We ran hybrid DFT (HSE06) on Zn3(PO4)2 [P21/c] and found that its theoretical least direct gap is 5.52 eV.

When Hf2CuAl5 [P4/mmm] is calculated with DFT (r2SCAN), the net moment is 0.0 μB/atom.

When Si: silicon with 1 Na added and 3 Si removed, in charge state −1, structure d7a23c is calculated with PBEsol, the energy from the start is -0.73 eV.

We ran r2SCAN+rVV10 on the (0001) facet of ThCu2Sb2 [P-3m1, No. 164] and found that its surface energy is 0.4 J/m2.